Calculations on Sr-substituted Pbca Hf0.5Zr0.5O2 (antipolar orthorhombic), Sr/(all cations) = 3.12%, compensating O vacancy site fraction = 1.56% (stress-free, one quasi-random Zr16Hf15SrO63 cell) with HSE06 on r2SCAN+rVV10 geometries (remark: not checked against measurements) yield a relative energy (polar Pca2_1 phase = 0) of -10.9 meV per formula unit.

With DFT (PBEsol), we obtain for (Sc,Nb)-codoped Hf0.5Zr0.5O2 in the non-polar Pbcn phase, with Sc on 12.5% and Nb on 12.5% of cation sites (stress-free, one quasi-random Hf12Zr12Sc4Nb4O64 cell) (remark: not checked against measurements) a relative energy (polar Pca2_1 phase = 0) of 56.2 meV per formula unit.